compound  space group  theory  formation energy [eV per atom]
Ba3SrCl8  Pm-3m  r2SCAN  -2.9
CsInTe2  I-4m2  PBEsol  -0.7